Formula, Space group, Case, Theory, Remark, Result
Sc7Ge2Te2(010) slab, Imm2, 6.9 Å thick layer, DFT-r2SCAN, -, specific surface energy 1.51 J/m²
Sc4TiSb5, I4/mmm, -, DFT-r2SCAN, -, ΔHf -0.98 eV/atom
CaCuZnAl, R3m, -, DFT (LDA), -, mean density of states in a window of roughly ±0.4 eV centred on EF 0.419 states/eV per atom
Mg6RhAg2, P-3m1, -, PET-MAD-S 1.6 (machine-learned potential), -, C44 21.23 GPa; Poisson's ratio (Hill) 0.313; polycrystalline longitudinal sound velocity 4.475 km s⁻¹; vt (polycrystal) 2.335 km s⁻¹; Debye characteristic temperature from elastic data 295.8 K
Ca4AgCuN2(110) slab, Amm2, 7.1 Å thick layer, DFT-r2SCAN, -, mean NN distance 2.303 angstrom; film thickness t from the outermost nuclear positions 5.674 angstrom; minimum interatomic distance 1.773 angstrom
SrGa2B2O7, Cmcm, "N substituting for O (site 4 of 4), 7.14% N", DFT-HSE06, -, a 11.81 angstrom; unit-cell parameter b 8.348 angstrom; c lattice constant 5.768 angstrom; average distance from the dopant site to its nearest neighbor 1.465 angstrom; lattice volume change on a per-atom basis 0.805 %
Ba2SrIn, I-4, -, DFT-HSE06, doubtful: it includes the strain energy of another functional's geometry, ΔHf -0.22 eV/atom
V4WRu, Cmmm, -, MACE-MPA-0 (machine-learned potential), -, cell volume per atom 14.1 A^3/atom